Task: estimate the DFT (LDA) result for the antipolar Pbca phase of ZrO2 with Sc substituted on 6.25% of the cation sites and 1.56% of the O sites vacant for charge compensation (epitaxially strained to the (001) plane of the polar phase at +1% biaxial strain, in its own lowest-energy orientation, single Zr30Sc2O63 SQS) (remark: not checked against measurements).
Answer: energy relative to the polar Pca21 film -14.2 meV per formula unit

Task: estimate the r2SCAN+rVV10 result for the reaction [C5H7O2]* + Hf(MeCp)2Me(OMe) → Me* + [C5H7O2]Hf(MeCp)2(OMe)* (Hf(MeCp)2Me(OMe) = methoxo(methyl)bis(methylcyclopentadienyl)hafnium) at a full inhibitor layer of acetylacetone (enol) (bound by Hacac + OH* → C5H7O2* + H2O; 3.3 per nm²) on amorphous HfO2 with 6.7×10¹⁴ OH/cm² (1.19 nm² supercell) (remark: not checked against measurements; a product has no bond to the surface, and might desorb; one patch of a glass that a learned potential made).
Answer: reaction energy (from the separated reactants to the adsorbed products) 0.01 eV

Task: estimate the HSE06 on r2SCAN geometries result for an In atom (bonded to 4 O; to 6 O without the defect; 2.56 Å from the defect) at an O vacancy (charge +2; the missing O was bonded to 3 In and 1 Zn; nearest metals In at 2.1 Å, Zn at 2.5 Å, In at 2.6 Å, In at 2.6 Å and In at 3.5 Å) in amorphous indium-zinc oxide (1:1 In:Zn) (remark: such values missed their lab check, which had only other elements; a learned potential made the glass; includes a lasting rearrangement of the glass).
Answer: quadrupole coupling C_Q of ¹¹⁵In -299 MHz

Task: estimate the r2SCAN+rVV10 result for a Cl atom (bonded to 3 Ir of the surface) of reacted SiMeCl3 (split into CH3Cl2Si (on Ir) and Cl (on Ir)) on clean Ir(111) (0.98 nm⁻² coverage) (remark: other products may be lower).
Answer: shortest bond length Cl-Ir (to the surface) 2.49 Å, longest bond length Cl-Ir (to the surface) 2.50 Å and height above the adsorbate-free surface's top heavy atom 1.9 Å

Task: estimate the r2SCAN with half a core hole result for an O atom (of a hydroxyl; neighbours Ga at 1.93 Å (which has 4 O), Ga at 1.95 Å (5 O); H at 0.978 Å; 0.98 Å from the defect) at interstitial H (charge +1; as a hydroxyl; nearest metals Ga at 2.4 Å, Ga at 2.5 Å, Zn at 2.7 Å, Ga at 3.0 Å and Ga at 3.1 Å) in non-crystalline InGaZnO4 (broadening width 1 eV, energies corrected to reproduce the experimental peak in ZnO) (remark: not checked against measurements; a learned potential made the glass).
Answer: peak cross-section of the O K-edge absorption (the only peak) 1.91 Mb

Task: estimate the RPBE ΔSCF on r2SCAN+rVV10 geometries result for a C atom (in CH3Al; bonded to 3 H and Al) of reacted AlMe2Cl (split into CH3Al (on Co), CH3 (on Co) and Cl (on Co)) on clean Co(0001) (1.19 nm⁻² coverage) (remark: its lab check passed, but had no case like this; other products may be lower; the hole is probably overscreened in this small cell).
Answer: core-level C 1s binding energy (from the Fermi level, calibrated to one measured line) 283.70 eV

Task: estimate the r2SCAN+rVV10 result for an As dangling bond (backed by one As, one Ga and one In) near the interface of Al2O3 on As-terminated In0.5Ga0.5As(001) (1.3 Å into the In0.5Ga0.5As from interface 1, the upper As-terminated (001) face of In0.5Ga0.5As against Al2O3, total charge 0, reaction: As-H + H′2 → As-H′ + HH′) (remark: one path at one site in one model; not checked against measurements).
Answer: energy of the initial state relative to the neutral passivated site alone and H2 in the gas 0.01 eV, energy of the transition state relative to the neutral passivated site alone and H2 in the gas 2.15 eV and energy of the final state relative to the neutral passivated site alone and H2 in the gas 0.47 eV

Task: estimate the HSE06-D3(BJ)//r2SCAN+rVV10 result for the reaction Cl* + H* → HCl(g) (recombinative desorption) at neighbouring atoms of two dimers in one row (Si-Cl and Ge-H) on otherwise H-covered Si(001)-2×1 (2.36 nm² cell) (remark: r2SCAN+rVV10 missed its lab check on barriers; a lower path may exist; a spin crossing wasn't calculated; no saddle was found).
Answer: activation barrier 2.87 eV

Q: What does scalar-relativistic ωB97M-V give for an isolated pair of neutral H and S atoms (lowest electronic state found, classical scattering by the repulsive part of the potential, by centre-of-mass energy) (remark: not checked against measurements)?
A: The momentum-transfer cross section (at 100 eV) is 0.736 Å², the momentum-transfer cross section (at 300 eV) is 0.285 Å², the momentum-transfer cross section (at 1000 eV) is 0.0786 Å² and the momentum-transfer cross section (at 3000 eV) is 0.0201 Å².

Q: What does HISS give for interstitial oxygen in amorphous indium gallium zinc oxide (In:Ga:Zn = 5:1:3) (EF at the CBM, referenced to ½O2) (remark: a learned potential made the glass; not checked against measurements, and a related check on crystals missed)?
A: The standard deviation over sites of the formation energy (charge 0) is 0.22 eV and the standard deviation over sites of the formation energy (charge -2) is 0.45 eV.

Q: What does hybrid DFT (HSE06) give for Cl in an interstitial position in inverse spinel dizinc stannate [P4122] (remark: this charge state isn't settled)?
A: The distance from the Cl atom to its nearest neighbour, O (charge +2) is 1.61 Å.

Q: What does rev-vdW-DF2 give for SiFI2_ads → SiFI_ads + I_ads on silicon-terminated CoSi2(111) (remark: not checked against measurements)?
A: The reaction energy (each species adsorbed separately) is -0.34 eV.

Task: estimate the RPBE result for Ta at the Mo(110)/N-terminated wurtzite AlN(000-1) coincidence interface (one impurity atom per 0.84 nm², near-coincidence match of 6:5 surface cells, in-plane rotation 19.5°, misfit accommodated by straining AlN 1.4% and -0.6%) (remark: the same calculation in r2SCAN missed its lab check; an idealized interface, with no sites tried inside the AlN).
Answer: Rice-Wang change in the work of separation per solute atom (negative if embrittling) (solute on the Mo fracture surface) 0.19 eV

Q: What does TASK give for a Se vacancy with added 2 F near the interface of amorphous HfO2 on monolayer WSe2 (defect depth 1.6 Å from interface 1, host monolayer WSe2) (remark: one site in one model; the same calculation in HSE06 missed its lab check)?
A: The transition level above valence band of monolayer WSe2 (0/-1) is 1.06 eV.

Q: What does ωB97M-V//PBE0-D3(BJ) give for the gas-phase reaction Zr(N(CH3)2)3Cp → ZrH(N(CH3)2)2Cp + CH3NCH2 (remark: this method missed its lab check on main-group barriers; the saddle lies below the separated products)?
A: The activation enthalpy at 298 K (one step) is 174.1 kJ/mol.

Task: estimate the DFT (r2SCAN) result for fcc Al(111) with 8.1 N atoms per nm², deposited at random and annealed (mean of 2 samples, 111 Å² surface cell) (remark: not checked against measurements).
Answer: fraction of reflected electrons that keep their in-plane wavevector 0.26 and fraction of electrons reflected into another band 0.10